formula; system; theory; distance from the In center to the coordinated amine nitrogen [Å]; bond length from In to the ligand's alcohol OH [Å]; length of the In–O(H) bond [Å]; r_min(In–O_water) [Å]; greatest indium–oxygen bond length to an aqua ligand [Å]
aqueous [In(C₂H₇NO)(OH)(H₂O)₃]²⁺ ion; "distorted octahedral, singlet, ligand bound by 1 alcohol OH and 1 amine N, protonated at coordinated alcohol O; ligand, in any protonation state: ethanolamine"; B3LYP-D4/C-PCM with no outer waters; 2.241; 2.297; 2.048; 2.254; 2.269